DFT results

| formula | space group | case | functional | remark | binding energy to the dislocation (positive if they attract, Fermi level 0.21 eV above the valence band) [eV] | binding energy to the dislocation (positive if they attract, Fermi level 0.54 eV above the valence band) [eV] |
|---|---|---|---|---|---|---|
| Si | Fd-3m | Mg on Si's site at the Lomer edge dislocation, Burgers vector 1/2⟨110⟩, line along ⟨110⟩, glide plane (001), core structure: 5/7 ring, one defect per 15.4 Å of line | r2SCAN | this method missed its lab check; the crystal between the cell's cores is strongly sheared | 1.88 | 2.03 |